Relaxed structures from a DFT study of Si on Al's site next to Te on As's site in AlAs (F-43m)

They can include metastable forms and reference structures, such as a clean host or a free molecule. Learned potentials proposed many of the starting structures, and made any amorphous part.

A periodic cell (Al127As127SiTe, charge +2), relaxed in HSE06:
256
Lattice="-11.3653 11.3653 11.3653 11.3653 -11.3653 11.3653 11.3653 11.3653 -11.3653" pbc="T T T"
As 12.798 7.075 -7.065
As 9.927 9.961 -7.087
Al 5.675 5.676 -5.677
Al 11.35 5.651 -5.65
Al 8.505 8.512 -5.664
As 12.789 4.25 -4.25
As 7.099 4.256 -4.258
As 4.261 7.105 -4.263
As 9.941 7.1 -4.256
As 7.098 9.947 -4.257
Al 5.696 14.188 -2.855
Al 2.889 17.018 -2.871
Al 5.678 2.841 -2.837
Al 11.361 2.831 -2.833
Al 17.04 2.848 -2.848
Al 8.517 5.676 -2.834
Al 14.203 5.68 -2.833
Al 5.679 8.522 -2.838
Al 11.36 8.517 -2.828
Al 2.843 11.358 -2.844
Al 8.526 11.36 -2.839
As 12.788 1.418 -1.419
As 18.462 1.424 -1.424
As 4.264 4.27 -1.423
As 9.938 4.254 -1.42
As 15.627 4.262 -1.42
As 7.103 7.105 -1.421
As 12.784 7.1 -1.417
As 4.261 9.943 -1.42
As 9.944 9.944 -1.418
As 7.106 12.781 -1.42
As 4.268 15.605 -1.427
As 1.455 18.475 -1.415
Al 5.707 -0.003 0.036
Al 11.372 0 0.002
Al 17.034 0.005 -0.007
Al 8.521 2.834 0.004
Al 14.205 2.842 -0.001
Al 2.839 2.878 0.002
Al 5.685 5.691 0.003
Al 11.361 5.677 0.001
Al 2.84 8.525 0.001
Al 8.523 8.523 0.001
Al 0 11.359 0.002
Al 5.684 11.358 -0.002
Al 2.846 14.181 -0.006
Al 0.003 17.024 0.036
As 7.131 -1.42 1.421
As 12.788 -1.419 1.422
As 18.45 -1.421 1.42
As -1.438 1.437 1.436
As 9.95 1.423 1.42
As 15.624 1.421 1.42
As 4.29 1.459 1.408
As 1.42 4.28 1.42
As 7.115 4.274 1.417
As 12.786 4.261 1.419
As -1.422 7.106 1.42
As 4.265 7.108 1.422
As 9.947 7.105 1.418
As 1.419 9.942 1.422
As 7.104 9.943 1.42
As 4.263 12.778 1.421
As 1.42 15.599 1.421
Al 5.706 -2.805 2.838
Al 11.372 -2.838 2.841
Al 17.034 -2.848 2.846
Al 14.205 0.002 2.843
Al 19.862 -0.006 2.835
Al 11.37 2.845 2.843
Al 17.045 2.839 2.836
Al 0.005 2.868 2.835
Al 2.848 5.696 2.846
Al 8.534 5.691 2.845
Al 14.208 5.681 2.834
Al -0.003 8.525 2.843
Al 5.688 8.526 2.845
Al 11.365 8.527 2.834
Al 2.838 11.359 2.841
Al 8.52 11.367 2.836
Al 5.679 14.201 2.835
Al 2.805 17.024 2.838
Al 8.544 0.013 2.854
Al 5.714 2.874 2.856
Al -0.013 14.186 2.854
Al 2.999 0.14 2.981
Al -0.141 19.731 2.981
As 4.263 15.641 4.246
As 12.788 -4.26 4.259
As 18.462 -4.265 4.265
As 4.29 -1.433 4.3
As 9.95 -1.421 4.264
As 15.624 -1.421 4.262
As 1.404 1.437 4.278
As 7.111 1.426 4.267
As 12.786 1.424 4.265
As 18.466 1.42 4.261
As -1.421 4.264 4.261
As 4.265 4.268 4.265
As 9.949 4.265 4.264
As 15.626 4.259 4.257
As 1.421 7.106 4.262
As 7.111 7.104 4.268
As 12.785 7.102 4.254
As -1.424 9.945 4.265
As 4.26 9.942 4.259
As 9.942 9.944 4.256
As -4.265 12.782 4.264
As 1.421 12.781 4.264
As 7.1 12.789 4.257
As -1.426 15.619 4.267
Al 5.678 -5.678 5.682
Al 11.361 -5.674 5.672
Al 2.839 -2.839 5.719
Al 8.521 -2.837 5.675
Al 14.205 -2.842 5.683
Al 0.005 -0.006 5.709
Al 5.714 0.015 5.715
Al 11.37 0.002 5.686
Al 17.045 -0.005 5.68
Al -2.837 2.837 5.678
Al 8.533 2.849 5.69
Al 14.211 2.841 5.682
Al 2.852 2.86 5.701
Al 0.004 5.686 5.68
Al 5.689 5.69 5.689
Al 11.371 5.686 5.677
Al -2.841 8.519 5.682
Al 2.842 8.526 5.683
Al 8.531 8.528 5.685
Al -0.002 11.36 5.686
Al 5.674 11.369 5.672
Al -2.849 14.197 5.69
Al 2.837 14.209 5.675
As 7.099 -7.099 7.097
As 12.789 -7.091 7.091
As 4.264 -4.264 7.111
As 9.938 -4.261 7.095
As 1.42 -1.421 7.121
As 7.115 -1.424 7.115
As 12.785 -1.422 7.102
As -1.421 1.42 7.105
As 4.265 1.424 7.109
As 9.949 1.423 7.106
As 15.626 1.416 7.1
As -4.257 4.257 7.098
As 1.418 4.267 7.108
As 7.109 4.266 7.107
As 12.784 4.267 7.108
As -1.416 7.104 7.1
As 4.26 7.103 7.103
As 9.96 7.102 7.117
As -4.267 9.947 7.108
As 1.422 9.945 7.102
As 7.091 9.941 7.091
As -7.102 12.77 7.117
As -1.424 12.781 7.106
As 4.261 12.792 7.095
Al 11.35 -8.491 8.492
Al 8.517 -5.676 8.517
Al 14.203 -5.674 8.521
Al 5.685 -2.838 8.532
Al 11.361 -2.84 8.518
Al 2.848 0.005 8.537
Al 8.534 0.004 8.532
Al 0.004 2.839 8.527
Al 5.689 2.848 8.531
Al 11.371 2.836 8.527
Al -2.823 5.669 8.51
Al 2.843 5.686 8.527
Al 8.524 5.687 8.528
Al -5.653 8.476 8.494
Al 0.007 8.522 8.522
Al 5.674 8.527 8.521
Al 11.368 8.56 8.499
Al -2.836 11.359 8.527
Al 2.839 11.369 8.518
Al 8.491 11.38 8.492
As 12.798 -9.906 9.916
As 9.941 -7.097 9.941
As 7.103 -4.262 9.946
As 12.784 -4.258 9.941
As 4.265 -1.419 9.949
As 9.947 -1.423 9.946
As 1.421 1.421 9.947
As 7.111 1.427 9.945
As 12.785 1.413 9.943
As -1.416 4.259 9.946
As 4.26 4.262 9.944
As 9.96 4.276 9.943
As -4.24 7.097 9.938
As 1.422 7.104 9.945
As 7.095 7.101 9.942
As -1.413 9.945 9.943
As 4.257 9.946 9.941
As 9.906 9.932 9.916
As -4.276 12.77 9.943
As -7.11 9.91 9.951
Si -8.409 8.409 11.249
Al -5.653 5.653 11.317
Al 8.505 -8.505 11.353
Al 5.679 -5.679 11.363
Al 11.36 -5.669 11.358
Al 2.84 -2.84 11.366
Al 8.523 -2.84 11.364
Al -0.003 0.002 11.366
Al 5.688 0.004 11.367
Al -2.841 2.841 11.36
Al 2.842 2.842 11.367
Al 8.531 2.844 11.369
Al 0.007 5.681 11.363
Al 5.674 5.68 11.368
Al -2.816 8.519 11.36
Al 2.84 8.525 11.366
Al 8.487 8.526 11.367
As 7.098 -7.098 12.788
As 4.261 -4.261 12.784
As 1.418 -1.419 12.783
As 7.104 -1.421 12.784
As -1.424 1.424 12.786
As 4.26 1.418 12.783
As 9.942 1.415 12.785
As 7.091 4.25 12.782
As -4.267 4.267 12.788
As 1.422 4.261 12.786
As -7.11 7.11 12.751
As -1.413 7.102 12.786
As 4.257 7.1 12.787
As 9.906 7.075 12.774
Te -9.911 9.911 12.752
Al 8.526 -5.68 14.202
Al 5.684 -2.843 14.199
Al 2.838 0 14.2
Al 8.52 -0.005 14.208
Al -0.002 2.845 14.201
Al 5.674 2.831 14.21
Al -2.836 5.686 14.2
Al 2.839 5.677 14.21
Al 8.491 5.651 14.221
As 7.106 -4.261 15.622
As 4.263 -1.42 15.619
As 1.421 1.423 15.622
As -1.424 4.265 15.623
As 4.261 4.254 15.633
As -4.276 7.102 15.611
Al 5.696 -5.696 17.029
Al 2.846 -2.847 17.022
Al -0.013 0.013 17.027
Al 5.679 -0.006 17.042
Al -2.849 2.849 17.038
Al 2.837 2.834 17.05
As 4.268 -4.268 18.446
As 1.42 -1.42 18.44
As -1.426 1.426 18.46
Al 2.805 -0.003 19.865
Al -0.141 0.14 22.572

A periodic cell (Al127As127SiTe), relaxed in HSE06:
256
Lattice="-11.3653 11.3653 11.3653 11.3653 -11.3653 11.3653 11.3653 11.3653 -11.3653" pbc="T T T"
Al 11.289 8.486 -8.448
As 7.097 7.1 -7.098
As 12.778 7.096 -7.087
As 9.915 9.961 -7.074
Al 5.679 5.676 -5.678
Al 11.357 5.672 -5.67
Al 8.506 8.519 -5.665
As 4.261 7.101 -4.26
As 9.939 7.1 -4.257
As 7.094 9.945 -4.253
Al 17.044 2.847 -2.848
Al 8.519 5.676 -2.838
Al 14.205 5.682 -2.843
Al 5.677 8.522 -2.836
Al 11.364 8.52 -2.838
Al 2.841 11.364 -2.843
Al 8.525 11.362 -2.837
Al 5.687 14.189 -2.846
Al 2.877 17.059 -2.831
As 12.789 1.421 -1.422
As 18.463 1.426 -1.425
As 4.261 4.261 -1.421
As 9.942 4.256 -1.421
As 15.626 4.264 -1.423
As 7.101 7.101 -1.42
As 12.786 7.101 -1.421
As 4.26 9.945 -1.419
As 9.947 9.941 -1.42
As 7.11 12.78 -1.419
As 4.266 15.59 -1.425
Al 5.684 -0.01 0.024
Al 11.368 0.001 -0.002
Al 2.839 2.848 0.002
Al 8.52 2.832 -0.003
Al 14.207 2.842 -0.002
Al 5.683 5.681 0.001
Al 11.364 5.679 -0.001
Al 2.841 8.524 0
Al 8.523 8.522 0
Al 5.684 11.364 0
Al 2.849 14.185 -0.008
Al 0.01 17.047 0.024
As 18.463 -1.42 1.421
As 4.269 1.437 1.428
As 9.947 1.421 1.42
As 15.626 1.419 1.417
As 1.42 4.268 1.421
As 7.109 4.264 1.419
As 12.786 4.261 1.419
As -1.419 7.105 1.417
As 4.264 7.104 1.42
As 9.945 7.103 1.418
As 1.422 9.944 1.418
As 7.105 9.943 1.42
As -1.421 12.784 1.42
As 4.265 12.78 1.426
As 1.424 15.609 1.417
Al 5.684 -2.817 2.831
Al 11.368 -2.842 2.842
Al 8.531 0.003 2.844
Al 14.206 -0.003 2.838
Al 19.871 0.004 2.845
Al 11.366 2.842 2.842
Al 17.043 2.841 2.837
Al -0.004 2.86 2.845
Al 5.694 2.854 2.849
Al 2.845 5.686 2.843
Al 8.53 5.683 2.843
Al 14.206 5.682 2.84
Al 0.003 8.525 2.837
Al 5.687 8.523 2.843
Al 11.364 8.523 2.838
Al -2.842 11.364 2.842
Al 2.843 11.362 2.842
Al 8.524 11.366 2.84
Al -0.003 14.2 2.844
Al 5.691 14.215 2.828
Al 2.817 17.046 2.831
Al 2.88 0.077 2.918
As 4.259 15.636 4.246
As 12.789 -4.263 4.261
As 4.269 -1.413 4.278
As 9.947 -1.421 4.262
As 15.626 -1.424 4.26
As 7.108 1.424 4.264
As 12.786 1.415 4.256
As 18.462 1.425 4.266
As 1.404 1.45 4.291
As -1.425 4.269 4.266
As 4.266 4.268 4.267
As 9.949 4.265 4.265
As 15.625 4.255 4.255
As -4.255 7.106 4.255
As 1.424 7.105 4.26
As 7.109 7.104 4.264
As 12.78 7.1 4.256
As -1.415 9.945 4.256
As 4.263 9.942 4.261
As 9.944 9.944 4.26
As -4.265 12.782 4.264
As 1.421 12.784 4.262
As 7.1 12.789 4.257
As -1.423 15.623 4.264
Al 2.839 -2.839 5.689
Al 8.52 -2.843 5.673
Al 14.206 -2.843 5.683
Al -0.004 0.004 5.7
Al 5.694 0.008 5.695
Al 11.366 0.001 5.683
Al 17.043 -0.004 5.682
Al -2.846 2.846 5.687
Al 8.531 2.844 5.685
Al 14.203 2.836 5.677
Al 2.847 2.859 5.7
Al 0.004 5.687 5.682
Al 5.689 5.687 5.688
Al 11.379 5.674 5.691
Al -2.835 8.528 5.676
Al 2.843 8.524 5.683
Al 8.533 8.522 5.686
Al -5.674 11.352 5.69
Al -0.001 11.364 5.683
Al 5.682 11.367 5.677
Al -2.844 14.2 5.685
Al 2.844 14.211 5.673
As 4.261 -4.261 7.101
As 9.942 -4.262 7.097
As 1.42 -1.42 7.108
As 7.109 -1.422 7.105
As 12.786 -1.422 7.102
As -1.425 1.425 7.11
As 4.266 1.426 7.109
As 9.949 1.424 7.106
As 15.625 1.414 7.096
As -4.264 4.264 7.105
As 1.42 4.271 7.112
As 7.112 4.266 7.107
As 12.807 4.26 7.101
As -1.414 7.106 7.096
As 4.264 7.105 7.105
As 9.96 7.106 7.112
As -4.259 9.925 7.1
As 1.422 9.945 7.102
As 7.101 9.944 7.097
As -7.106 12.77 7.112
As -1.423 12.782 7.106
As 4.262 12.789 7.097
As -4.266 15.619 7.107
As 1.422 15.621 7.105
Al 11.358 -8.511 8.513
Al 8.519 -5.679 8.517
Al 14.205 -5.684 8.523
Al 5.683 -2.839 8.522
Al 11.363 -2.842 8.52
Al 2.845 0.002 8.527
Al 8.53 0.002 8.524
Al 0.004 2.841 8.528
Al 5.689 2.847 8.527
Al 11.379 2.85 8.515
Al -2.823 5.679 8.519
Al 2.843 5.689 8.529
Al 8.534 5.688 8.528
Al -5.692 8.49 8.533
Al 0.001 8.525 8.522
Al 5.684 8.526 8.523
Al 11.375 8.548 8.522
Al -2.849 11.352 8.515
Al 2.842 11.367 8.52
Al 8.511 11.373 8.513
Al -5.687 14.196 8.528
Al -0.002 14.201 8.524
As 12.778 -9.928 9.937
As 9.939 -7.097 9.94
As 7.101 -4.261 9.942
As 12.786 -4.262 9.942
As 4.264 -1.42 9.944
As 9.945 -1.423 9.943
As 1.424 1.419 9.945
As 7.109 1.424 9.944
As 12.78 1.415 9.941
As -1.414 4.255 9.946
As 4.264 4.264 9.945
As 9.96 4.271 9.947
As -4.225 7.1 9.94
As 1.42 7.106 9.947
As 7.105 7.104 9.945
As 12.775 7.102 9.943
As 4.262 9.945 9.942
As -7.102 9.955 9.943
As -1.415 9.951 9.941
As 9.928 9.953 9.937
As -4.271 12.77 9.947
Si -7.697 7.696 10.537
Al 11.289 -11.289 11.327
Al -5.693 5.693 11.329
Al 8.506 -8.506 11.36
Al 5.677 -5.677 11.363
Al 11.364 -5.679 11.361
Al 2.841 -2.841 11.364
Al 8.523 -2.841 11.363
Al 0.003 -0.003 11.365
Al 5.687 0.002 11.364
Al 11.364 -0.003 11.364
Al -2.836 2.836 11.369
Al 2.843 2.842 11.365
Al 8.533 2.845 11.363
Al 0.001 5.682 11.365
Al 5.684 5.683 11.367
Al -2.82 8.516 11.357
Al 2.842 8.524 11.365
Al 8.517 8.526 11.367
Al 5.679 11.367 11.361
Te -9.847 9.847 12.688
As 9.915 -9.915 12.802
As 7.094 -7.094 12.786
As 4.26 -4.26 12.786
As 1.422 -1.422 12.785
As 7.105 -1.42 12.784
As -1.415 1.415 12.786
As 4.263 1.421 12.783
As -4.259 4.26 12.765
As 1.422 4.261 12.786
As 7.101 4.256 12.784
As -7.102 7.102 12.796
As -1.415 7.1 12.791
As 4.262 7.101 12.786
As 9.928 7.096 12.794
As -4.244 9.942 12.783
As 1.421 9.943 12.784
Al 8.525 -5.678 14.202
Al 5.684 -2.841 14.205
Al 2.842 0.001 14.203
Al -0.001 2.842 14.205
Al 5.682 2.836 14.208
Al -2.85 5.674 14.193
Al 2.842 5.679 14.208
Al 8.511 5.672 14.214
Al 5.679 8.52 14.208
As 4.265 -1.415 15.621
As 1.421 1.421 15.625
As -1.424 4.265 15.622
As 4.262 4.256 15.63
As -4.271 7.106 15.611
Al 5.687 -5.687 17.03
Al 2.849 -2.849 17.026
Al -0.003 0.003 17.041
Al -2.844 2.844 17.041
Al -5.687 5.687 17.037
Al -0.002 5.683 17.042
Al 2.844 2.832 17.052
As 4.266 -4.266 18.431
As 1.424 -1.424 18.45
As -1.423 1.424 18.463
As -4.266 4.266 18.46
As 1.422 4.264 18.462
Al 2.817 -0.01 19.887

A periodic cell (Al127As127SiTe, charge +2), relaxed in DD-r2SCAN (12.1% exact exchange):
256
Lattice="-11.3351 11.3351 11.3351 11.3351 -11.3351 11.3351 11.3351 11.3351 -11.3351" pbc="T T T"
As 9.901 9.933 -7.067
As 7.083 12.751 -7.085
As 12.763 7.056 -7.046
Al 5.66 5.661 -5.661
Al 11.32 5.635 -5.634
Al 8.481 8.49 -5.648
As 4.25 7.086 -4.251
As 7.08 4.245 -4.246
As 12.755 4.238 -4.238
As 9.914 7.081 -4.244
As 7.079 9.921 -4.245
Al 2.881 16.972 -2.864
Al 5.663 2.834 -2.829
Al 11.331 2.823 -2.825
Al 16.995 2.84 -2.84
Al 8.494 5.661 -2.826
Al 14.166 5.665 -2.825
Al 5.664 8.499 -2.83
Al 11.329 8.494 -2.82
Al 2.835 11.328 -2.836
Al 8.503 11.33 -2.831
Al 5.681 14.15 -2.847
As 12.754 1.414 -1.415
As 18.413 1.42 -1.42
As 9.912 4.242 -1.416
As 4.253 4.258 -1.419
As 15.585 4.25 -1.415
As 7.084 7.086 -1.417
As 12.75 7.081 -1.413
As 4.249 9.916 -1.416
As 9.917 9.918 -1.414
As 1.416 12.744 -1.418
As 7.087 12.747 -1.416
As 4.256 15.564 -1.423
As 1.451 18.425 -1.411
Al 5.692 -0.002 0.036
Al 11.341 0 0.003
Al 16.989 0.005 -0.007
Al 8.499 2.827 0.005
Al 14.167 2.834 0
Al 2.831 2.87 0.002
Al 5.67 5.676 0.003
Al 11.331 5.662 0.002
Al 2.832 8.502 0.001
Al 8.501 8.501 0.002
Al 0 11.328 0.003
Al 5.669 11.328 -0.002
Al 2.838 14.143 -0.005
Al 0.002 16.978 0.036
As 7.111 -1.416 1.418
As 12.754 -1.415 1.419
As 18.402 -1.417 1.417
As 9.923 1.419 1.417
As 15.582 1.417 1.417
As 4.278 1.455 1.406
As 12.751 4.25 1.415
As 1.417 4.268 1.417
As 7.096 4.263 1.414
As -1.418 7.087 1.417
As 4.254 7.088 1.419
As 9.921 7.086 1.415
As 1.415 9.915 1.419
As 7.085 9.916 1.417
As 4.252 12.744 1.417
As 1.416 15.559 1.418
Al 5.692 -2.798 2.832
Al 11.341 -2.831 2.834
Al 16.989 -2.841 2.839
Al 8.521 0.013 2.847
Al 14.168 0.002 2.836
Al 19.809 -0.006 2.828
Al 11.339 2.837 2.836
Al 16.999 2.831 2.829
Al 0.005 2.86 2.828
Al 5.699 2.867 2.849
Al 2.84 5.681 2.839
Al 8.511 5.676 2.837
Al 14.17 5.665 2.827
Al -0.003 8.502 2.836
Al 5.672 8.503 2.838
Al 11.335 8.504 2.827
Al -2.838 11.33 2.836
Al 2.83 11.328 2.834
Al 8.497 11.337 2.829
Al -0.013 14.148 2.847
Al 5.664 14.163 2.828
Al 2.797 16.978 2.832
Al 2.992 0.141 2.975
Al -0.142 19.678 2.975
As 12.754 -4.249 4.248
As 15.584 4.248 4.246
As -4.248 7.085 4.246
As 12.751 7.083 4.243
As 4.248 9.916 4.248
As 9.915 9.918 4.246
As 7.081 12.754 4.246
As 4.251 15.599 4.235
As 18.413 -4.254 4.254
As 4.278 -1.428 4.289
As 9.923 -1.417 4.253
As 15.582 -1.417 4.251
As 1.402 1.434 4.268
As 7.092 1.422 4.256
As 12.751 1.42 4.254
As -1.417 4.252 4.25
As 4.254 4.257 4.254
As 9.922 4.254 4.253
As 1.417 7.087 4.251
As 7.092 7.085 4.256
As -1.42 9.918 4.254
As -4.254 12.747 4.253
As 1.417 12.747 4.253
As -1.423 15.577 4.256
Al 5.663 -5.663 5.668
Al 11.331 -5.659 5.657
Al 2.831 -2.832 5.704
Al 8.499 -2.829 5.661
Al 14.167 -2.834 5.668
Al 0.005 -0.006 5.694
Al 5.699 0.015 5.701
Al 11.339 0.002 5.671
Al 16.999 -0.005 5.665
Al -2.829 2.829 5.663
Al 8.511 2.841 5.675
Al 14.173 2.833 5.667
Al 2.845 2.854 5.687
Al 0.004 5.67 5.665
Al 5.674 5.675 5.674
Al 11.341 5.671 5.662
Al -2.833 8.496 5.667
Al 2.834 8.503 5.668
Al 8.507 8.506 5.67
Al -0.002 11.33 5.671
Al 5.658 11.338 5.657
Al -2.842 14.159 5.675
Al 2.829 14.171 5.661
As 7.08 -7.08 7.079
As 12.755 -7.072 7.072
As 4.253 -4.253 7.092
As 9.912 -4.25 7.076
As 1.417 -1.417 7.102
As 7.096 -1.42 7.097
As 12.751 -1.419 7.084
As -1.417 1.416 7.086
As 4.254 1.42 7.091
As 9.922 1.419 7.088
As 15.584 1.412 7.082
As -4.246 4.246 7.08
As 1.414 4.256 7.09
As 7.09 4.255 7.089
As 12.75 4.255 7.089
As -1.413 7.085 7.082
As 4.249 7.084 7.084
As 9.933 7.083 7.098
As -4.256 9.92 7.089
As 1.418 9.918 7.084
As 7.072 9.915 7.072
As -7.084 12.736 7.098
As -1.42 12.747 7.088
As 4.249 12.757 7.076
Al 11.32 -8.468 8.469
Al 8.494 -5.66 8.495
Al 14.166 -5.659 8.499
Al 5.67 -2.831 8.51
Al 11.331 -2.832 8.496
Al 2.84 0.005 8.515
Al 8.511 0.003 8.51
Al 0.004 2.831 8.504
Al 5.674 2.84 8.509
Al 11.341 2.828 8.505
Al -2.815 5.654 8.488
Al 2.836 5.671 8.505
Al 8.501 5.672 8.506
Al -5.637 8.453 8.471
Al 0.007 8.499 8.499
Al 5.658 8.504 8.499
Al 11.337 8.538 8.477
Al -2.829 11.329 8.505
Al 2.832 11.339 8.496
Al 8.468 11.35 8.469
As 12.763 -9.88 9.89
As 9.914 -7.078 9.915
As 7.084 -4.251 9.92
As 12.75 -4.247 9.915
As 4.254 -1.415 9.922
As 9.921 -1.419 9.92
As 1.417 1.417 9.921
As 7.092 1.422 9.919
As -1.413 4.248 9.92
As 4.249 4.25 9.918
As 9.933 4.264 9.917
As -4.23 7.078 9.912
As 1.418 7.085 9.919
As 7.076 7.082 9.916
As -7.091 9.883 9.924
As -1.41 9.918 9.917
As 4.246 9.92 9.915
As 9.879 9.907 9.89
As -4.265 12.736 9.917
Si -8.384 8.383 11.217
Al 8.481 -8.482 11.324
Al 5.664 -5.664 11.333
Al 11.33 -5.654 11.328
Al 2.832 -2.833 11.336
Al 8.501 -2.832 11.335
Al -0.003 0.002 11.336
Al 5.672 0.004 11.337
Al -2.833 2.833 11.33
Al 2.834 2.834 11.337
Al 8.507 2.836 11.34
Al -5.637 5.637 11.287
Al 0.007 5.665 11.333
Al 5.658 5.665 11.338
Al -2.809 8.496 11.33
Al 2.833 8.502 11.336
Al 8.464 8.503 11.337
As 1.415 -1.415 12.749
As 4.248 1.414 12.75
As 7.072 4.238 12.749
As -7.091 7.09 12.717
As 9.879 7.056 12.741
Te -9.887 9.886 12.72
As 9.901 -9.901 12.767
As 7.079 -7.079 12.755
As 4.249 -4.25 12.75
As 7.085 -1.417 12.75
As -1.42 1.42 12.752
As 9.915 1.412 12.752
As 1.418 4.25 12.752
As -4.256 4.255 12.754
As -1.41 7.083 12.752
As 4.246 7.081 12.754
Al 8.503 -5.665 14.164
Al 5.669 -2.836 14.162
Al 2.83 0 14.162
Al -0.002 2.837 14.164
Al 5.658 2.823 14.172
Al 8.468 5.635 14.184
Al -2.829 5.671 14.163
Al 2.832 5.662 14.173
As 4.252 -1.417 15.578
As 1.417 1.419 15.581
As 4.249 4.242 15.591
As -1.42 4.254 15.581
As -4.265 7.083 15.57
Al 5.681 -5.681 16.984
Al 2.838 -2.839 16.977
Al -0.013 0.013 16.982
Al 5.664 -0.006 16.997
Al -2.842 2.841 16.993
Al 2.829 2.827 17.005
As 4.256 -4.257 18.398
As 1.416 -1.416 18.393
As -1.423 1.422 18.411
Al 2.797 -0.002 19.812
Al -0.142 0.141 22.512
